First-principles data

CaLa₂GeO₆ (space group R3̄) by r2SCAN => gap slope with pressure 25.2 meV/GPa, calculated gap slope with log volume -3.57 eV, calculated least direct gap slope with log volume -2.66 eV, hydrostatic bulk modulus 141 GPa
PrTmS₃ (space group P2₁/m) by r2SCAN (remark: 4f levels left out) => gap slope with pressure -36.6 meV/GPa, calculated gap slope with log volume 3.02 eV, calculated least direct gap slope with log volume 3.02 eV, hydrostatic bulk modulus 82.4 GPa
BaZnMnF7 (space group P21/c) by r2SCAN+U => gap slope with pressure -28.3 meV/GPa, calculated gap slope with log volume 1.74 eV, calculated least direct gap slope with log volume 1.81 eV, log moment slope with log volume 0.08, hydrostatic bulk modulus 61.6 GPa
Cs₂TeOF₄ (space group Cmcm) by r2SCAN => gap slope with pressure -6.0 meV/GPa, calculated gap slope with log volume 0.12 eV, calculated least direct gap slope with log volume 0.17 eV, hydrostatic bulk modulus 19.6 GPa
Al2O3 (space group C2/m) by r2SCAN => gap slope with pressure 56.5 meV/GPa, calculated gap slope with log volume -7.99 eV, calculated least direct gap slope with log volume -7.99 eV, hydrostatic bulk modulus 141 GPa; vs measured: Al2O3 (phase not stated): bulk modulus = 252 GPa (300 K, isothermal)
C₁₃H₁₁BrN₂O (space group P1̄) by r2SCAN+rVV10 => gap slope with pressure -122 meV/GPa, calculated gap slope with log volume 1.30 eV, calculated least direct gap slope with log volume -0.06 eV, hydrostatic bulk modulus 10.6 GPa
AgRhS2 (space group R-3m) by r2SCAN => gap slope with pressure 3.2 meV/GPa, calculated gap slope with log volume -0.30 eV, calculated least direct gap slope with log volume 0.29 eV, hydrostatic bulk modulus 94.0 GPa
KSb(PO₄)₂ (space group R3̄) by r2SCAN => gap slope with pressure 1.7 meV/GPa, calculated gap slope with log volume -0.04 eV, calculated least direct gap slope with log volume -0.63 eV, hydrostatic bulk modulus 22.6 GPa
SrCaZr₂O₆ (space group Cmmm) by r2SCAN => gap slope with pressure 11.2 meV/GPa, calculated gap slope with log volume -1.75 eV, calculated least direct gap slope with log volume 0.21 eV, hydrostatic bulk modulus 157 GPa
C₃H₁₀Mn₂N₂Se₂ (space group Cmc2₁) by r2SCAN+rVV10 => gap slope with pressure -68.2 meV/GPa, calculated gap slope with log volume 1.63 eV, calculated least direct gap slope with log volume 1.53 eV, log moment slope with log volume 0.10, hydrostatic bulk modulus 23.9 GPa
α-Hg2MoO4 (space group C2/c) by r2SCAN+rVV10 => gap slope with pressure -98.6 meV/GPa, calculated gap slope with log volume 5.21 eV, calculated least direct gap slope with log volume 5.87 eV, hydrostatic bulk modulus 52.8 GPa
HgC₄N₂H₄Br₂ (space group C2/m) by r2SCAN+rVV10 => gap slope with pressure -99.4 meV/GPa, calculated gap slope with log volume 1.80 eV, calculated least direct gap slope with log volume 1.79 eV, hydrostatic bulk modulus 18.1 GPa
Na₅NbO₅ (space group C2/c) by r2SCAN => gap slope with pressure 27.4 meV/GPa, calculated gap slope with log volume -1.65 eV, calculated least direct gap slope with log volume -1.65 eV, hydrostatic bulk modulus 60.3 GPa
ilmenite-type NaNbO₃ (space group R3̄) by r2SCAN => gap slope with pressure 10.3 meV/GPa, calculated gap slope with log volume -0.80 eV, calculated least direct gap slope with log volume -0.73 eV, hydrostatic bulk modulus 77.9 GPa; vs measured: NaNbO3 (Pbcm): bulk modulus = 157.5 GPa (298 K)
C12H9I2N3Pb (space group Cc) by r2SCAN+rVV10 => gap slope with pressure -139 meV/GPa, calculated gap slope with log volume 1.67 eV, calculated least direct gap slope with log volume 1.01 eV, hydrostatic bulk modulus 12.0 GPa
LaTeCl (space group Pnma) by r2SCAN+rVV10 => gap slope with pressure -35.6 meV/GPa, calculated gap slope with log volume 2.20 eV, calculated least direct gap slope with log volume 2.20 eV, hydrostatic bulk modulus 61.9 GPa